Computed values

HfSn3O8 (Pmmm), N incorporated on the O sublattice (site 3 of 4), 1 in 16 by PBE => net spin moment of the cell 0.999 μB, largest spin moment on one atom 0.560 μB
ordered Cd0.25Mg0.75O (P-4m2), Cu incorporated on the Mg sublattice (site 2 of 2), 1 in 12 by LDA (remark: doubtful: the run may have ended in a false, metastable or unconverged electronic or spin state) => net spin moment of the cell 0.000 μB, largest spin moment on one atom 0.000 μB
Sr2TiFeO6 (P4/mmm), Pt substituting for Ti, 1 in 4 by LDA (remark: doubtful) => net spin moment of the cell 14.23 μB
KInTe2 (I4/mcm), neutral K on the In site, 32-atom cell by PBEsol (remark: doubtful) => net spin moment of the cell 0.186 μB, largest spin moment on one atom 0.015 μB
ReAg2Cl6 (R-3), neutral vacant Re site, 36-atom cell by PBEsol => net spin moment of the cell 5 μB, largest spin moment on one atom 1.505 μB
Ge3SiO8 (P2/m), neutral Ge vacancy (site 2 of 2), 48-atom cell by PBE (remark: doubtful: the moment doesn't fit the electron count, so bands are partly filled on this k-mesh) => net spin moment of the cell 3.385 μB, largest spin moment on one atom 0.276 μB
germanium nitride (P31c), neutral vacant Ge site (site 2 of 2), 28-atom cell by PBE+D3(BJ) => net spin moment of the cell 4.001 μB, largest spin moment on one atom 0.646 μB
Al4BAs5 (Cm), neutral Al vacancy (site 4 of 4), 30-atom cell by r2SCAN (remark: doubtful: the moment doesn't fit the electron count, so bands are partly filled on this k-mesh) => net spin moment of the cell 0.756 μB, largest spin moment on one atom 0.188 μB